Computed values

| compound | space group | functional | result |
|---|---|---|---|
| Au5Si2Te7 | No. 5 | r2SCAN+rVV10 | Te 5p-band center vs. EF (occupied states) -3.54 eV |
| Ca2Rh4GaAs3 | No. 115 | r2SCAN meta-GGA | As 4s-band center vs. EF (occupied states) -12.11 eV; number of electrons in occupied 4p states per As atom 3.7; As 4p-band center vs. EF (occupied states) -4.39 eV |
| LaCoP | P63/mmc | r2SCAN meta-GGA | P 3p-band center vs. EF (occupied states) -3.65 eV |
| Y5CTe5 | No. 12 | r2SCAN+rVV10 | Te 5p-band center vs. EF (occupied states) -3.42 eV |
| ZrGeAs | No. 62 | r2SCAN meta-GGA | As 4s-band center vs. EF (occupied states) -10.96 eV; number of electrons in occupied 4p states per As atom 3.6; As 4p-band center vs. EF (occupied states) -2.99 eV |
| ordered Hf0.5Ti0.5As | No. 164 | r2SCAN meta-GGA | As 4p-band center vs. EF (occupied states) -3.97 eV |
| La6Sb5Se | No. 12 | r2SCAN+rVV10 | Sb 5p-band center vs. EF (occupied states) -2.18 eV; number of electrons in occupied 4p states per Se atom 4.6; Se 4p-band center vs. EF (occupied states) -3.91 eV |
| ThPo2Cl2 | No. 12 | r2SCAN+rVV10 | Cl 3p-band center vs. EF (occupied states) -4.75 eV |
| Ag2AlCr2S6 | C2/m | r2SCAN meta-GGA | S 3p-band center vs. EF (occupied states) -2.97 eV |
| CsCuPaTe4 | No. 11 | r2SCAN+rVV10 | Pa 5f-band center vs. EF (occupied states) -1.53 eV; number of electrons in occupied 5s states per Te atom 1.7; Te 5s-band center vs. EF (occupied states) -11.27 eV; number of electrons in occupied 5p states per Te atom 4.4; Te 5p-band center vs. EF (occupied states) -2.79 eV |
| Ba2Ga2Ge2As | No. 12 | r2SCAN meta-GGA | Ge 4s-band center vs. EF (occupied states) -8.83 eV; number of electrons in occupied 4p states per Ge atom 3.0; Ge 4p-band center vs. EF (occupied states) -3.27 eV; number of electrons in occupied 4s states per As atom 1.7; As 4s-band center vs. EF (occupied states) -10.32 eV; number of electrons in occupied 4p states per As atom 4.4 |
| La2GeAs | No. 63 | r2SCAN+rVV10 | Ge 4p-band center vs. EF (occupied states) -2.29 eV; number of electrons in occupied 4s states per As atom 1.5; As 4s-band center vs. EF (occupied states) -10.18 eV; number of electrons in occupied 4p states per As atom 3.7; As 4p-band center vs. EF (occupied states) -2.26 eV |
| Na2PaTi2S6 | No. 12 | r2SCAN meta-GGA | S 3p-band center vs. EF (occupied states) -3.82 eV |
| LaScMn2Si2C | Cm | r2SCAN meta-GGA | Mn 3d-band center vs. EF (occupied states) -2.77 eV; number of electrons in occupied 3p states per Si atom 3.2; Si 3p-band center vs. EF (occupied states) -3.05 eV; number of electrons in occupied 2p states per C atom 3.4; C 2p-band center vs. EF (occupied states) -3.13 eV |
| Pd3InSb8 | No. 148 | r2SCAN+rVV10 | Sb 5s-band center vs. EF (occupied states) -9.22 eV; number of electrons in occupied 5p states per Sb atom 3.2; Sb 5p-band center vs. EF (occupied states) -3.04 eV |
| AgGeS2 | No. 31 | r2SCAN meta-GGA | S 3p-band center vs. EF (occupied states) -3.59 eV |
| AuIn4S3 | No. 59 | r2SCAN+rVV10 | S 3p-band center vs. EF (occupied states) -3.85 eV |
| Th4Sb2AsP | No. 10 | r2SCAN+rVV10 | P 3p-band center vs. EF (occupied states) -3.45 eV |
| SnV4Se8 | No. 216 | r2SCAN meta-GGA | Se 4p-band center vs. EF (occupied states) -3.34 eV |
| La6As2PS3 | No. 12 | r2SCAN+rVV10 | As 4p-band center vs. EF (occupied states) -2.52 eV; number of electrons in occupied 3p states per P atom 3.8; P 3p-band center vs. EF (occupied states) -2.61 eV; number of electrons in occupied 3p states per S atom 4.6; S 3p-band center vs. EF (occupied states) -4.45 eV |
| SrLaNi2As2 | No. 164 | r2SCAN meta-GGA | As 4s-band center vs. EF (occupied states) -10.99 eV; number of electrons in occupied 4p states per As atom 4.2; As 4p-band center vs. EF (occupied states) -3.09 eV |
| NbVCP | No. 186 | r2SCAN meta-GGA | P 3p-band center vs. EF (occupied states) -4.31 eV |
| CsMnZrSe3 | No. 63 | r2SCAN+rVV10 | Se 4p-band center vs. EF (occupied states) -3.83 eV |
| Y2CSb | No. 166 | r2SCAN meta-GGA | Sb 5p-band center vs. EF (occupied states) -2.51 eV |